First-principles data

| formula | symmetry | theory | remark | energy of mixing ΔE_mix (reference states: MoOBr4 and MoOCl4, both in space group I4) [meV atom⁻¹] |
|---|---|---|---|---|
| MoOBr3Cl | P1, #1 | LDA | doubtful: it includes the strain energy of another functional's geometry | 2.552 |